DFT results

One He atom in amorphous LaAlO3 (at one cell's lowest site, centred 2.38 Å from the nearest atom of the undisturbed glass, closest contact He to O 2.55 Å) was studied in rev-vdW-DF2 on r2SCAN+rVV10 geometries (remark: not checked against measurements; a learned potential made the glass), where its E_sol (vs. free gas, < 0 if bound) equals 0.19 eV.
Within optB86b-vdW on r2SCAN geometries, a La substitutional on Si in orthorhombic dinickel silicide (Pnma, orthorhombic) (remark: not checked against measurements) is found to have a defect formation energy of dissolved La, chemical potentials fixed by bulk La and bulk Si of 3.13 eV.
an extra P atom in amorphous Ta40W35Si25 (relaxed from the largest voids, mean over sites) was studied in RPBE on r2SCAN geometries (remark: not checked against measurements; a learned potential made the glass; the glass settled further at some sites), where its incorporation energy with respect to bulk P equals -0.50 eV.
Within RPBE on r2SCAN geometries, a Be substitutional on Si in hexagonal palladium silicide (P-62m, hexagonal) (lowest of the nonequivalent sites, elemental-reference or zero-vacancy-energy bounds for the rich limits, equilibrium with other compounds disregarded) (remark: not checked against measurements) is found to have a solution energy of Be under Pd-rich conditions, relative to bulk Be of -1.34 eV and a solution energy of Be under Si-rich conditions, relative to bulk Be of 0.65 eV.
Within PBEsol on r2SCAN geometries, Nb on Ti's site in Ti2AlC (P63/mmc) (remark: not checked against measurements) is found to have a defect formation energy of dissolved Nb, chemical potentials fixed by bulk Nb and bulk Ti of 0.24 eV.
an extra Pb atom in OSG (SiCOH) in which one quarter of the bridges are CH₂ (charge state +1, EF at midgap, averaged over the lowest-energy site of each cell) was studied in PBEsol on r2SCAN geometries (remark: not checked against measurements; the glass is a bond-switching model), where its incorporation energy with respect to bulk Pb equals 2.55 eV and its E_sol (ref. free Pb atom) equals -0.79 eV.
Within DFT (r2SCAN), phosphorus trapped by the aluminum vacancy in cubic trinickel aluminide (Pm-3m, cubic) (P neighboring 12 Ni, incl. Al vacancy formation, μ_P from P2(g), μ_Al from pure Al) (remark: not checked against measurements; run without spin, though r2SCAN would give the crystal moments) is found to have a solution energy E_sol excluding zero-point energy of -0.43 eV and a solution energy E_sol including zero-point energy of -0.43 eV.
Interstitial Cd in Nb2N (P-31m) was studied in RPBE on r2SCAN geometries (remark: not checked against measurements), where its E_sol(Cd) vs. bulk Cd equals 7.36 eV.